DFT results

According to LAK on r2SCAN geometries, a Zn atom (bonded to 4 O; 3.90 Å from the defect) at an O vacancy (charge +2; the missing O was bonded to 2 Ga and 1 Zn; nearest metals Ga at 2.0 Å, Ga at 2.4 Å, Zn at 2.7 Å, Ga at 3.5 Å and Ga at 3.7 Å) in amorphous oxide of Ga and Zn in the atomic ratio 1:1 (remark: such values missed their lab check; a learned potential made the glass) has a ⁶⁷Zn quadrupolar coupling constant C_Q of 5.1 MHz. According to LAK on r2SCAN geometries, a Zn atom (bonded to 4 O; 3.71 Å from the defect) at an O vacancy holding one H (charge +1; as H on metal; the missing O was bonded to 2 In and 2 Zn; nearest metals Zn at 1.9 Å, In at 2.2 Å, In at 2.4 Å, Zn at 2.7 Å and Zn at 3.6 Å) in amorphous In-Zn oxide (In:Zn = 1:5) (remark: such values missed their lab check; a learned potential made the glass) has a ⁶⁷Zn quadrupolar coupling constant C_Q of -23.0 MHz. At the LAK on r2SCAN geometries level, a Zn atom (bonded to 3 O; to 4 O without the defect; 3.00 Å from the defect) at interstitial H (charge -1; as a hydroxyl; nearest metals Zn at 2.5 Å, Ga at 2.5 Å, Zn at 2.5 Å, Ga at 2.7 Å and Zn at 3.0 Å) in amorphous indium gallium zinc oxide with an atomic ratio of In:Ga:Zn = 1:3:6 (remark: such values missed their lab check; a learned potential made the glass; metals trap two of the electrons, and in HSE06 such forms are almost never as stable as charge +1; includes a lasting rearrangement of the glass) shows a ⁶⁷Zn quadrupolar coupling constant C_Q of 30.5 MHz. At the LAK on r2SCAN geometries level, a Zn atom (neighbours O at 1.89, 2.00, 2.01 and 2.14 Å; nearest metal Ga at 2.97 Å; 2.6 Å from the defect) at interstitial H (charge +1; as a hydroxyl; nearest metals Zn at 2.6 Å, Zn at 2.6 Å, Zn at 2.7 Å, Zn at 3.1 Å and Ga at 3.4 Å) in amorphous oxide of Ga and Zn in the atomic ratio 1:5 (remark: such values missed their lab check; a learned potential made the glass; includes a lasting rearrangement of the glass; the sign means little, as η is near 1) shows a ⁶⁷Zn quadrupolar coupling constant C_Q of 22.5 MHz and a quadrupolar asymmetry of 0.91.